Simulation summary

cubic Cd₄TeSe₃ (P-43m), (210) face, Se (out of TeSe) termination above Cd, half a plane of Se and Cd, from the bulk band edges
functional: r2SCAN+rVV10
ionization energy: 6.39 eV

orthorhombic Sc₂TeS₂ (Immm), (011) face, S termination above Sc, from the bulk band edges
functional: HSE06
ionization energy: 5.82 eV

orthorhombic MgCl₂·H₂O (Pnma), (100) face, Cl termination above H, from the bulk band edges
functional: HSE06
ionization energy: 8.52 eV

cubic Cs₂IrCl₆ (Fm-3m), (111) face, Cs termination above 3 Cl, from the bulk band edges
functional: HSE06
ionization energy: 6.65 eV

cubic Zn₄B₆O₁₂Te (I-43m), (110) face, half a plane of B termination above 2 O, from the bulk band edges
functional: r2SCAN
ionization energy: 7.34 eV

BiSeBr (Pnma), (101) surface, ending in Br over Br and Bi, from the bulk band edges
functional: HSE06
ionization energy: 6.51 eV

orthorhombic Bi₂CoO₃(SO₄) (Pbcm), (010) face, BiO termination above 2 O, from the bulk band edges
functional: r2SCAN+U+rVV10
ionization energy: 5.44 eV

monoclinic Ca₂Zr₃O₈ (C2/m), (100) face, Ca termination above 2 O, from the bulk band edges
functional: HSE06
ionization energy: 5.35 eV

monoclinic LaP₅ (P2₁/m), (001) face, La termination above P, from the bulk band edges
functional: HSE06
ionization energy: 3.71 eV

orthorhombic BaYCuS₃ (Cmcm), (011) face, Cu termination above S, from the bulk band edges
functional: HSE06
ionization energy: 5.92 eV

monoclinic C₁₀H₈CoN₂S₂ (C2/c), (11-1) face, H (out of CoH) termination above C, N, H (out of CH), C, half a plane of C, H, C (out of CH), C, C₄H₄S₂, CN, H, Co (out of CoH) and CoH, from the bulk band edges
functional: HSE06
ionization energy: 6.64 eV

BaFe4O7 (P63/m), (10-10) surface, ending in BaFe2O4 over Fe4O6, from the bulk band edges
functional: HSE06
ionization energy: 6.16 eV

orthorhombic La₃BiO₇ (Cmcm), (110) face, half a plane of O termination above 2 O and La, from the bulk band edges
functional: HSE06
ionization energy: 6.25 eV

Sr2AlGeP (P21/m), (100) surface, ending in SrP over Sr, from the bulk band edges
functional: r2SCAN+rVV10
ionization energy: 3.08 eV

monoclinic C₄H₆ClCuN₁₀ (P2/c), (100) face, H termination above N, from the bulk band edges
functional: HSE06
ionization energy: 5.90 eV

rhombohedral Gd₆MoO₁₂ (R-3), (21-34) face, GdO₂ termination above Gd₄MoO₈, from the bulk band edges
functional: HSE06
ionization energy: 6.10 eV

monoclinic La₂NiMnO₆, (10-1) face, O termination above O and O, from the bulk band edges
functional: HSE06
ionization energy: 6.40 eV

trigonal MgZn₇O₈ (P3m1), (11-20) face, MgZn₃O₄ termination above Zn₄O₄, from the bulk band edges
functional: r2SCAN
ionization energy: 5.92 eV

triclinic C₁₈H₂₀N₄NiO₆ (P-1), (001) face, H termination above H, C, H, N, 2 C, CH, 2 C and N, from the bulk band edges
functional: HSE06
ionization energy: 4.27 eV

monoclinic MgZn₂Se₃ (Cc), (33-1) face, MgZn₂Se₃ termination above MgZn₂Se₃, from the bulk band edges
functional: r2SCAN
ionization energy: 6.17 eV

rhombohedral Rb₂Pb(SeO₄)₂ (R-3m), (01-12) face, O termination above Rb, from the bulk band edges
functional: HSE06
ionization energy: 7.13 eV

TiV2O4 (Fd-3m), (311) surface, ending in V over 4 O, from the bulk band edges
functional: r2SCAN+U
ionization energy: 3.61 eV

orthorhombic Sr₃Co₂O₅Cl₂ (Imm2), (110) face, CoO termination above O, from the bulk band edges
functional: r2SCAN+U
ionization energy: 6.32 eV

antifluorite Na₂Te, (110) face, half a plane of Na₂Te termination above Na₂Te, from the bulk band edges
functional: r2SCAN+rVV10
ionization energy: 4.87 eV